Calculated properties

crystal  space group  case  theory  remark  computed bandgap energy [eV]  measured
Bi-IV  Cmce, #64  (010) in-plane biaxial strain of -2.25%, no out-of-plane cell relaxation  hybrid DFT (HSE06)  -  0.00  Bi (phase not stated): band gap 0.8 eV (monolayer, planar honeycomb bonded to SiC(0001), topologically nontrivial gap)
cubic NpBi  Fm-3m, #225  -  MS-PBEl  -  0.00  -
monoclinic Mo2WVSe5Te3  Pm, #6  pressure: 1.5 GPa  optB88-vdW  -  0.00  -
tetragonal Sr2HfSe4  I4/mmm, #139  lattice parameters set to Ba2HfSe4 values  hybrid DFT (HSE06)  -  1.11  -
tetragonal Pt4Ag3Sn  I4/mmm, #139  -  hybrid DFT (HSE06)  -  0.00  -
monoclinic SrW2S6  C2/m, #12  -  DFT (r2SCAN)  -  0.78  -
monoclinic ZrW2TiC4  C2/m, #12  +1.6% biaxial strain parallel to (001)  DFT (r2SCAN)  -  0.00  -
monoclinic AlVSe4  P2/m, #10  -  PBEsol+DMFT  -  0.00  -
trigonal InGaP2  P3m1, #156  +0.75% biaxial strain parallel to (0001)  vdW-DF-cx  -  0.59  unstrained Ga0.5In0.5P (alloy, F-43m): band gap 1.9 eV (298 K, direct, random alloy (disordered Ga/In))
Sr4CaTe5  R-3m  on the lattice of Ba4CaTe5  evGW@r²SCAN  -  3.40  -
BN  F-43m  -2% biaxial strain in the (111) plane  PBE0  -  6.60  unstrained BN (zincblende, F-43m): band gap 6.4 eV (300 K, indirect)
monoclinic AlSbSe4  P2/m, #10  -  DFT-LDA  -  0.00  -
orthorhombic Cr3Au5  Cmmm, #65  pressure: 4 GPa  HISS  not the ground state  0.00  -
rhombohedral La2CF2  R-3m, #166  -  GW (G0W0 from r²SCAN)  -  1.46  -
rhombohedral Y3Pd2Al7  R-3m, #166  -1% [0001] uniaxial strain  DFT (PBEsol)  -  0.00  -
BaSrAl4S8  C222  -1% biaxial strain in the (100) plane  SG4  -  3.78  -